Computed values

1. W substituting for Al at the Σ3 (112)[1-10] symmetric tilt grain boundary in CsCl-type NiAl, 1.24 solute atoms per nm²: r²SCAN minimum W-Ni distance 2.47 Å, minimum W-Al distance 2.57 Å, extra boundary-normal displacement of the grains compared with the clean boundary (positive = expansion) 0.03 Å